Computed values

compound, symmetry, case, functional, computed VBM–CBM gap [eV]
As2BaNiTi, -, "(100) slab, about 12 Å thick, with Ta for the outermost Ti", DFT-r2SCAN, 0.00
hexagonal AuLaSn, P63mc, "(11-20) face, 4.8 Å film", DFT-HSE06, 0.28
orthorhombic CdTe3Zn2, Cmc21, "(100) face, 6.6 Å film", HSEsol, 2.91
HfRhAs, Pnma, "(001) surface, 11.3 Å film", DFT-PBEsol, 0.00